LDA run on Al2AsP (space group P-4m2), +1.5% uniaxial strain along [001] finished: average volume per atom = 21.3 Å³ per atom
SevenNet-l3i5 (machine-learned potential) run on MnCo4Ni3 (space group #115), +1% uniaxial strain parallel to [001] finished: average volume per atom = 11.1 Å³ per atom
BLYP run on ordered CdTe0.5S0.5 (space group #115) finished: average volume per atom = 32.9 Å³ per atom
EAM (force field) run on FeCo2Pd (space group #99), under biaxial strain of +1.2% in the (110) plane finished: average volume per atom = 12.4 Å³ per atom